Computed values

Compound & Symmetry & Case & Method & Result & lab value \\
\hline
RhSbS4 & #109 & - & DFT-r2SCAN & density 4.81 g/cm³; energy above competing phases 311 meV/atom; cohesive energy 3.44 eV/atom; states at Fermi level 0.41 per eV per atom & - \\
TaScMn2O6 & #146 & - & DFT-r2SCAN & density 6.22 g/cm³; energy above competing phases 6 meV/atom; cohesive energy 6.39 eV/atom & - \\
Na2MnSe4 & I-42d & - & DFT-r2SCAN & density 3.76 g/cm³; energy above competing phases 72 meV/atom; cohesive energy 3.01 eV/atom & - \\
TcCrLaSrO6 & #146 & - & DFT-r2SCAN & density 6.52 g/cm³; cohesive energy 6.05 eV/atom & - \\
chalcopyrite BeSiN2 & I-42d & - & DFT-r2SCAN & density 3.25 g/cm³; cohesive energy 5.91 eV/atom & BeSiN2 (wurtzite, P63mc): density = 3.24 g/cm³ (calculated from lattice parameters, X-ray) \\
AlCd3Ba2 & #26 & - & r²SCAN+rVV10 & density 5.86 g/cm³; cohesive energy 2.36 eV/atom; states at Fermi level 0.739 per eV per atom & - \\
MnRb2Br4 & #139 & - & r²SCAN+U & density 3.70 g/cm³; energy above competing phases 7 meV/atom & - \\
HgAg2SI2 & #36 & - & r²SCAN+rVV10 & density 6.34 g/cm³; energy above competing phases 4 meV/atom; cohesive energy 2.44 eV/atom & HgAg2SI2 (orthorhombic): density = 6.35 g/cm³ (X-ray density) \\
Mn2La2O2S3 & #119 & - & DFT-r2SCAN & density 4.73 g/cm³; energy above competing phases 20 meV/atom; cohesive energy 5.61 eV/atom & - \\
stishovite (SiO2) & P42/mnm & - & DFT-PBE & density 4.13 g/cm³; cohesive energy 6.19 eV/atom & density = 4.28 g/cm³ (stishovite, ambient conditions), cohesive energy = 1809.7 kJ/mol (stishovite, 298 K, enthalpy of atomisation from thermochemical data) \\
Mo2Er2C3 & #12 & - & DFT-r2SCAN & density 9.24 g/cm³; energy above competing phases -87 meV/atom; states at Fermi level 0.22 per eV per atom & - \\
UO3 (uranic oxide) & #10 & - & r²SCAN+rVV10 & density 7.58 g/cm³; energy above competing phases 82 meV/atom; cohesive energy 6.80 eV/atom & UO3 (orthorhombic): density = 7.29 g/cm³ (printed as relative density) \\
VTlNa2O4 & #121 & - & r²SCAN+rVV10 & density 5.03 g/cm³; energy above competing phases 7 meV/atom; cohesive energy 4.75 eV/atom & - \\
CuGd2Li & #225 & - & DFT-PBE & density 6.90 g/cm³; energy above competing phases 81 meV/atom; cohesive energy 3.16 eV/atom; states at Fermi level 0.82 per eV per atom & - \\
Co2Ge3Se8 & #82 & - & DFT-r2SCAN & density 4.99 g/cm³; energy above competing phases 27 meV/atom; cohesive energy 3.48 eV/atom & - \\
TiMgS2Cl2 & #164 & - & r²SCAN+rVV10 & density 2.77 g/cm³; energy above competing phases 21 meV/atom; cohesive energy 4.44 eV/atom & - \\
RuFeMn6 & #166 & - & DFT-r2SCAN & density 7.52 g/cm³; energy above competing phases 64 meV/atom; cohesive energy 3.80 eV/atom; states at Fermi level 0.76 per eV per atom & - \\
Co7Li4O14 & #12 & - & r²SCAN+U & density 4.88 g/cm³; energy above competing phases 41 meV/atom & - \\
KLiBeO2 & Pbcm & - & r²SCAN+rVV10 & density 2.22 g/cm³; cohesive energy 4.61 eV/atom & - \\
Y2GdAs2 & #71 & - & DFT-r2SCAN & density 5.70 g/cm³; cohesive energy 4.95 eV/atom; states at Fermi level 0.523 per eV per atom & - \\
K4Ra2SnAs4 & Cc & - & r²SCAN+rVV10 & density 4.34 g/cm³; energy above competing phases -30 meV/atom; cohesive energy 2.89 eV/atom & - \\
RuP4 (ruthenium tetraphosphide) & #14 & - & r²SCAN+rVV10 & density 4.78 g/cm³; energy above competing phases 8 meV/atom; cohesive energy 4.71 eV/atom & RuP4 (r (CdP4 type), P21/c): density = 4.86 g/cm³ (298 K, X-ray density) \\
Pt3Zn2O8 & #12 & no spin & DFT-r2SCAN & density 9.32 g/cm³; cohesive energy 4.20 eV/atom & - \\
TaHf2LaN5 & #63 & - & DFT-PBE & density 10.67 g/cm³; energy above competing phases -1 meV/atom; cohesive energy 7.21 eV/atom; states at Fermi level 0.09 per eV per atom & - \\